- Hf3Ag (space group Pm-3m): PET-OMat-S (machine-learned potential) lowest q = 0 optical phonon frequency ν_opt (minus sign if imaginary) 83.46 cm⁻¹
- C, sheet, +1.2% biaxial strain in its plane: SCC-DFTB+LJ (tight binding) lowest q = 0 optical phonon frequency ν_opt (minus sign if imaginary) 796.7 cm⁻¹
- NiAs-type PtSn (space group P6_3/mmc, no. 194): GGA-PBE lowest q = 0 optical phonon frequency ν_opt (minus sign if imaginary) 69.90 cm⁻¹
- ScAsSe2Te, 2D sheet: GGA-PBEsol lowest q = 0 optical phonon frequency ν_opt (minus sign if imaginary) 56.73 cm⁻¹
- Si3H, sheet, +1% biaxial strain in its plane: LDA lowest q = 0 optical phonon frequency ν_opt (minus sign if imaginary) 68.12 cm⁻¹
- Mg2TiSiO6 (space group R3, no. 146): GGA-PBEsol lowest q = 0 optical phonon frequency ν_opt (minus sign if imaginary) 241.9 cm⁻¹, ε_∞ (isotropic average) 4.063, directionally averaged long-wavelength refractive index 2.016, Δn (n_e − n_o) -0.192
- NiAs-type SnCu, +1% uniaxial deformation along [0001]: r²SCAN lowest q = 0 optical phonon frequency ν_opt (minus sign if imaginary) 107.0 cm⁻¹
- Sc2O3 (space group R3m): SevenNet-0 (machine-learned potential) lowest q = 0 optical phonon frequency ν_opt (minus sign if imaginary) 132.1 cm⁻¹
- zirconium germanate (space group P4/nbm, no. 125): SevenNet-0 (machine-learned potential) lowest q = 0 optical phonon frequency ν_opt (minus sign if imaginary) 129.7 cm⁻¹
- Mg3Mn (space group Pm-3m): GGA-PBEsol lowest q = 0 optical phonon frequency ν_opt (minus sign if imaginary) 168.5 cm⁻¹
- IrAu2CdZn4 (space group R-3m): MACE-MPA-0 (machine-learned potential) lowest q = 0 optical phonon frequency ν_opt (minus sign if imaginary) 31.97 cm⁻¹
- antifluorite rubidium telluride (space group Fm-3m, no. 225): r²SCAN lowest q = 0 optical phonon frequency ν_opt (minus sign if imaginary) 70.91 cm⁻¹
- NaLiCo2O4 (space group Pmm2, no. 25): GGA-PBEsol lowest q = 0 optical phonon frequency ν_opt (minus sign if imaginary) 83.36 cm⁻¹
- Zn2AsBr (space group R3m, no. 160), +2.25% [11-20] uniaxial strain, lateral dimensions fixed: LDA lowest q = 0 optical phonon frequency ν_opt (minus sign if imaginary) 39.90 cm⁻¹
- Li3BiO4 (space group Pmn21): PET-MAD-S 1.6 (machine-learned potential) lowest q = 0 optical phonon frequency ν_opt (minus sign if imaginary) 70.72 cm⁻¹
- Co5Pd3 (space group Pm, no. 6): MEAM (force field) lowest q = 0 optical phonon frequency ν_opt (minus sign if imaginary) 97.41 cm⁻¹
- ZnHgSTe (space group Pmm2, no. 25), shear strain of +3% between the [100] and [001] directions: GGA-PBEsol lowest q = 0 optical phonon frequency ν_opt (minus sign if imaginary) 31.50 cm⁻¹
- In2PI (space group R3m, no. 160): PET-OMAD-S+D3(BJ) (machine-learned potential) lowest q = 0 optical phonon frequency ν_opt (minus sign if imaginary) 24.50 cm⁻¹
- LaScB6C6 (space group R3m): MACE-MPA-0 (machine-learned potential) lowest q = 0 optical phonon frequency ν_opt (minus sign if imaginary) -168.6 cm⁻¹
- CsO (space group Immm): SevenNet-l3i5 (machine-learned potential) lowest q = 0 optical phonon frequency ν_opt (minus sign if imaginary) 58.36 cm⁻¹
- Ag6InSn (space group P4/mmm, no. 123): GGA-PBE lowest q = 0 optical phonon frequency ν_opt (minus sign if imaginary) 58.04 cm⁻¹
- CdCl2-type cobalt chloride, +0.8% uniaxial deformation along [11-20]: vdW-DF-C09 lowest q = 0 optical phonon frequency ν_opt (minus sign if imaginary) 164.9 cm⁻¹
- fluorite-type barium chloride, +0.5% uniaxial deformation along [001]: GGA-PBEsol lowest q = 0 optical phonon frequency ν_opt (minus sign if imaginary) 130.3 cm⁻¹, ε_∞ (isotropic average) 3.027
- GaB4N5 (space group R3m, no. 160): PET-MAD-S 1.6 (machine-learned potential) lowest q = 0 optical phonon frequency ν_opt (minus sign if imaginary) 147.8 cm⁻¹
- cubic ZrO2 (space group Fm-3m), at 4 GPa: GGA-PBE lowest q = 0 optical phonon frequency ν_opt (minus sign if imaginary) 235.3 cm⁻¹
- ZrTe2 (space group P-3m1), +2% biaxial strain in the (0001) plane: LDA lowest q = 0 optical phonon frequency ν_opt (minus sign if imaginary) 103.8 cm⁻¹
- wurtzite SiGe (space group P6_3mc, no. 186), -1% uniaxial deformation along [1-100]: LDA lowest q = 0 optical phonon frequency ν_opt (minus sign if imaginary) 71.13 cm⁻¹
- Hf3S5Se, 2D sheet: rev-vdW-DF2 lowest q = 0 optical phonon frequency ν_opt (minus sign if imaginary) 45.74 cm⁻¹
- La2CdPb (space group Amm2, no. 38): PET-OMAD-S (machine-learned potential) lowest q = 0 optical phonon frequency ν_opt (minus sign if imaginary) 46.25 cm⁻¹
- B2PN, 2D sheet, -3% in-plane biaxial strain: GGA-PBEsol lowest q = 0 optical phonon frequency ν_opt (minus sign if imaginary) -105.2 cm⁻¹
- silver cobalt oxide (space group R-3m, no. 166), shear strain of +1.5% between the [0001] and [11-20] directions: GGA-PBEsol lowest q = 0 optical phonon frequency ν_opt (minus sign if imaginary) 89.53 cm⁻¹
- TiTaCSi (space group R3m): PET-OMat-S (machine-learned potential) lowest q = 0 optical phonon frequency ν_opt (minus sign if imaginary) 152.1 cm⁻¹